## BaRu2Ga5 [C2/m]
r²SCAN results
volume per atom: 21.2 Å³/atom

## Hf2Pt2SnGe [P-4m2, no. 115]
r2SCAN+rVV10 results
net magnetization: 0.00 μB per atom

## ZnAl31As31Po [R3m]
r2SCANh results
volume per atom: 23.0 Å³/atom

## Cs6Rb8Si4Te3F24 [R-3m, no. 166]
r²SCAN results
ΔH_f: -2.98 eV atom⁻¹

## Cd3TeS2 [Fdd2, no. 43]
G0W0 with spin-orbit coupling results
calculated energy band gap: 1.82 eV

## CsAsO3 [Pbcm, no. 57]
r2SCAN+rVV10 results
elastic shear modulus: 17 GPa
E: 44 GPa

## NiAg4O [R3m, no. 160], elements: metals
r²SCAN results
lowest antisite pair formation energy: 2.25 eV

## LaCoGe [P213], (210) surface, no spin
r²SCAN results
work function φ: 3.43 eV

## WTc3C2 [P63/mmc, no. 194]
r²SCAN results
B_0: 359 GPa

## NiAl2GeO6 [Pna21, no. 33]
r2SCAN+U results
largest local moment: 1.67 Bohr magnetons
spontaneous magnetization: 0.00 T
E(lowest non-FM order) − E(FM): -1 meV per magnetic atom

## Ru2Al2Si [I4/mmm], (110) surface
r²SCAN results
γ_surf: 1.62 J/m²

## Sc4Zr2Ti3Al19 [P4/mmm, no. 123]
BEEF-vdW results
remark: the magnetic order is undecided
net magnetization: 0.02 μB per atom